DFT results

Compound; Space group; Case; Functional; Remark; DOS within ~0.2 eV of EF [states/eV per atom]
Pd2 Si1 Y1(10-10); P63/mmc; 11.0-Å-thick slab; r²SCAN; doubtful; 0.526
Hf5Ru4Ni; P4/mmm; (110) surface, 9.0 Å film; GGA-PBEsol; -; 0.731